Computed values

With hybrid DFT (HSE06), we obtain for rock-salt SrS a computed E_g (direct) of 3.992 eV. In the lab, it shows a smallest direct gap of 4.83 eV (NaCl structure, 2 K, at X).

With DFT (PBEsol), we obtain for Cu substituting for In in Pd3In (Pm-3m) (25% Cu) a D(E) averaged from about 0.4 eV below to about 0.4 eV above E_F of 0.869 states/eV per atom.

Calculations on a substitutional Ru impurity at the Ge site (RuGe) in tetragonal GeO2 (1 in 16) with DFT (r2SCAN) yield a net magnetic moment of the simulation cell (spin only) of 2 μB.

With DFT (LDA), we obtain for the (11-20) surface of Ru3Co2Ni (P3m1) (5.3 Å film) a work function Φ of 4.46 eV.

With DFT (LDA), we obtain for the (100) surface of YPt3As (I4mm) (4.0 Å film) (remark: doubtful) a D(E) averaged from about 0.2 eV below to about 0.2 eV above E_F of 0.633 states/eV per atom.

Calculations on ScNb2B6 (P6/mmm, #191) with DFT (PBEsol) yield a volume per atom of 9.2 A^3/atom.

Calculations on a (100) surface slab of Hf4Se (about 8 Å thick, with Zr for the outermost Hf) with HSE12s (remark: doubtful: this k-mesh is coarse for a metal) yield a work function Φ of 3.15 eV.

With r²SCAN+SOC, we obtain for a neutral In-on-Y antisite defect (InY) in Y2Cu3InGa4 (P-4m2, #115) (30-atom cell, from the pure elements) (remark: doubtful: it includes the strain energy of another functional's geometry) a formation energy of 3.46 eV.

With r²SCAN+SOC, we obtain for the (100) surface plane of WAg (Cmme, #67) (9.4 Å film) a surface energy of 2.01 J/m^2.

With DFT (r2SCAN), we obtain for a (11-20) surface slab of Y2CuAs2 (about 8 Å thick (on the ordered crystal's own axes), with Ag for the outermost Cu) a D(E) averaged from about 0.2 eV below to about 0.2 eV above E_F of 0.360 states/eV per atom.

Calculations on a neutral Bi-site vacancy (VBi) (6-fold site) in Au2Bi3 (P63/mmc, #194) (30-atom cell) with DFT (r2SCAN) yield a D(E) averaged from about 0.4 eV below to about 0.4 eV above E_F of 0.425 states/eV per atom.

Calculations on the (010) surface plane of Ga2Ti2O7 (P21/c, #14) (14.7 Å film) with DFT (PBEsol) yield a computed band gap E_g of 3.00 eV.